Calculated properties

r²SCAN predicts that an H atom (of a hydroxyl; nearest O at 0.963 and 2.53 Å; its O has In at 2.12 Å (which has 6 O), In at 2.12 Å (6 O)) at an O vacancy holding two H (charge +2; as one H on metal and a hydroxyl; the missing O was bonded to 2 Ga and 1 Zn; nearest metals Ga at 1.8 Å, Ga at 1.9 Å, Zn at 2.5 Å, Zn at 3.9 Å and Ga at 3.9 Å) in amorphous InGaZnO4 (remark: such values missed their lab check, which had only other elements; a learned potential made the glass) has a ²H NMR quadrupolar coupling parameter C_Q of 0.311 MHz and an asymmetry parameter η of the electric field gradient tensor of 0.07.